First-principles data

PBE+U run on σ-Ni2P2O7 (P21/c), +1% biaxial strain in the (001) plane (remark: not the ground state) finished: total magnetic moment per atom = 0.4 μB/atom
DFT (PBEsol) run on CdMnO3 (I4/mcm) finished: total magnetic moment per atom = 0.0 μB/atom
DFT-LDA run on MoVSe4 (Pc), on the lattice of ZrVSe4 finished: total magnetic moment per atom = 0.2 μB/atom
DFT (PBEsol) run on MnFe3B4 (Pm), +2% biaxial strain in the (001) plane, other dimensions held finished: total magnetic moment per atom = 0.7 μB/atom